Q: What does MACE-MPA-0 (machine-learned potential) give for ordered Cd$_{0.25}$Mg$_{0.75}$Se$_{0.5}$Te$_{0.5}$ (R3m, #160)?
A: The bulk modulus K is 40 GPa.

Task: estimate the PET-MAD-S 1.6 (machine-learned potential) result for Ga$_{6}$PAs$_{2}$Sb$_{3}$ (P1, #1).
Answer: bulk modulus K 57 GPa

Q: What does MACE-MPA-0 (machine-learned potential) give for V$_{7}$Cr (I4/mmm, #139)?
A: The bulk modulus K is 208 GPa.

Task: estimate the PET-OMAD-S (machine-learned potential) result for Sc$_{4}$Al$_{3}$N$_{7}$ (R3m, #160).
Answer: bulk modulus K 222 GPa